crystal	case	functional	remark	result
zircon-type ScVO4	vanadium interstitial	DFT-HSE06	further charges may be stable	transition level (5+/4+) above Ev 1.12 eV; transition level (5+/4+) below Ec 3.12 eV; transition level (4+/3+) above Ev 1.27 eV; transition level (4+/3+) below Ec 2.97 eV; triple donor level (3+/2+) above Ev 2.46 eV; triple donor level (3+/2+) below Ec 1.78 eV
monoclinic ZrO2	gallium–chlorine complex (Ga_Zr–Cl_O)	DFT-HSE06	-	transition level (0/2-) above Ev 4.99 eV; transition level (0/2-) below Ec 0.22 eV